Calculated properties

r2SCAN predicts that an O atom (bonded to 1 In, 2 Ga and 1 Zn; 2.98 Å from the defect) at an O vacancy (charge +2; the missing O was bonded to 1 In and 2 Zn; nearest metals Zn at 2.2 Å, In at 2.4 Å, Zn at 3.0 Å, Ga at 3.1 Å and Ga at 3.2 Å) in amorphous InGaZnO4 with a low mass density of 5.24 g cm⁻³ (remark: not checked against measurements; a learned potential made the glass; without the cell's charged background, about 0.2 eV higher per unit of positive charge; with the core hole its sign may differ) has an initial-state O 1s core-level shift (CLS) from the mean O binding energy in the defect-free film of 1.07 eV and an initial-state contribution to the O 1s binding energy shift, referenced to the same atom with no defect present of 0.20 eV.